Task: estimate the HISS result for Mn6FeCo5 (Immm).
Answer: density of states N(E) averaged over approximately EF ± 0.4 eV 0.499 states/eV per atom, spin polarization around the Fermi energy -66.46 % and largest on-site spin moment 3.663 μB

Task: estimate the PET-OMat-S (machine-learned potential) result for Rh5CoAl4 (P4/mmm).
Answer: ΔHf -0.84 eV/atom

Q: What does HSE06 give for ScSbO4 (P2_1/c)?
A: The CBM effective mass is 0.46 m₀.

Task: estimate the PBEsol result for the (110) surface of IrNi3 (P4/mmm) (9.2 Å film).
Answer: electron work function 5.27 eV

Q: What does HSE06 give for a Fe-on-Ir substitution (FeIr) in Ir2Rh7 (P-31m) (1 in every 6 substituted)?
A: The density of states N(E) averaged over approximately EF ± 0.4 eV is 0.867 states/eV per atom, the spin polarization around the Fermi energy is 5.70 %, the net μ_spin per cell is 3.819 μB and the largest on-site spin moment is 3.747 μB.

Task: estimate the PBEsol result for a neutral B vacancy (VB) in Cr3B2 (P4/mbm) (30-atom simulation cell, B-rich chemical potentials).
Answer: E_form 1.95 eV

Q: What does PBEsol give for a neutral Na vacancy (VNa) in NaGeCl3 (R3c) (supercell size: 30 atoms, reference: pure elements)?
A: The E_form is 3.42 eV.

Task: estimate the HISS result for a neutral native Ir interstitial (Ir(i)) in Ti2Ir2Au (P4/mbm) (30-atom simulation cell).
Answer: density of states N(E) averaged over approximately EF ± 0.4 eV 0.354 states/eV per atom

Experiment gives Ag2Se (P212121) a formation enthalpy of -38 kJ/mol (298 K).
Task: estimate the PET-OMAD-S (machine-learned potential) result for Ag2Se (Pnma).
Answer: ΔHf -0.03 eV/atom

Q: What does HSE06 give for Sc3Ni7P4 (C2/m)?
A: The density of states N(E) averaged over approximately EF ± 0.4 eV is 0.409 states/eV per atom.

Q: What does PBEsol give for Mg substituting for Au in AuIn2 (Fm-3m) (1 in 8) (remark: doubtful)?
A: The substitution energy E_sub is 1.19 eV.

Q: What does MACE-MPA-0 (machine-learned potential) give for Cd2SeS (Cmmm)?
A: The volume per atom is 29.6 Å3/atom.

Task: estimate the HSE12s+SOC result for the (110) surface of MgPt2Al (P4/mmm) (6.1 Å film).
Answer: calculated energy gap 0.00 eV

Q: What does HSE06 give for a neutral Ba interstitial in CsBaIrH6 (F-43m) (72-atom cell)?
A: The calculated widest gap in the density of states around EF is 3.671 eV, the net μ_spin per cell is 2 μB and the largest on-site spin moment is 0.092 μB.

Task: estimate the EV93 result for Al4AsSb3 (P3m1).
Answer: hole effective mass mh* harmonically averaged over directions 0.257 m₀

Task: estimate the PBEsol result for neutral Bi on the Cu site (BiCu) in Cs5CuBi2 (R-3m) (supercell size: 32 atoms, reference: pure elements) (remark: doubtful).
Answer: E_form 0.22 eV

Task: estimate the HSE06 result for an O-on-N substitution (O(N)) (next to 4 V and 2 W) in V2W2CN3 (Fmm2) (1 in every 9 substituted).
Answer: density of states N(E) averaged over approximately EF ± 0.4 eV 0.293 states/eV per atom

Task: estimate the r2SCAN+rVV10 result for an ultrathin sheet of Sn2PtS6 (R-3) (1L).
Answer: calculated energy gap 2.43 eV

Task: estimate the r²SCAN result for Hg3TeSe2 (Cmc2_1).
Answer: incompressibility 46 GPa

Task: estimate the PBEsol result for an In4S3Se3(100) slab (C2) (4.9 Å thick film).
Answer: electron affinity 5.27 eV

Task: estimate the HSE06 result for WCo2Al (P4/mmm).
Answer: density of states N(E) averaged over approximately EF ± 0.4 eV 0.226 states/eV per atom

Task: estimate the PET-OMAD-S (machine-learned potential) result for the (100) surface of Cs2PdS2 (Cmc21) (3.7 Å film).
Answer: surface energy γ 0.54 J/m^2

Task: estimate the HISS result for Ir2Co2NiAl5 (P2/m).
Answer: density of states N(E) averaged over approximately EF ± 0.2 eV 0.175 states/eV per atom

Q: What does PBEsol give for an actinium oxychloride(100) slab (P4/nmm) (8.4 Å thick film)?
A: The electron affinity is 1.43 eV.

Measurements on ZnTe (zincblende, F-43m) find an electron affinity of 3.53 eV.
Task: estimate the r2SCAN+D3(BJ) result for an ultrathin sheet of zinc telluride (R-3m) (2-layer slab).
Answer: electron affinity 3.90 eV

Task: estimate the r²SCAN result for an Al5Se8(001) slab (F-43m) (5.2 Å thick film).
Answer: surface energy γ 0.10 J/m^2

Q: What does PBEsol give for a (100) film of Sc2Se (about 7 Å thick, with Ag for the outermost Sc)?
A: The electron work function is 4.17 eV.

Q: What does PET-MAD-S 1.6 (machine-learned potential) give for La6Cu3Zn10In2Ga9 (P1) (middle dopant–dopant configuration)?
A: The E_int of the pair (< 0 for attraction) is 0.210 eV.

Q: What does r²SCAN give for Ti4GaSiC2 (P-6m2)?
A: The density of states N(E) averaged over approximately EF ± 0.4 eV is 0.359 states/eV per atom.

Task: estimate the revTPSS result for SiSn (Imm2).
Answer: calculated HOMO-LUMO gap 0.090 eV

Q: What does TASK give for a Fe-on-Pt substitution (FePt) in a sheet of platinum(IV) sulfide (x_Fe = 8.33%) (remark: doubtful)?
A: The calculated widest gap in the density of states around EF is 0.895 eV.

Q: What does PBEsol give for an In-on-Pd substitution (InPd) (4-fold site) in Y2Pd3RhGe4 (C222) (1 in every 9 substituted) (remark: doubtful: it relaxed to a cell whose proportions differ from the given one's by over 8%)?
A: The density of states N(E) averaged over approximately EF ± 0.4 eV is 0.498 states/eV per atom.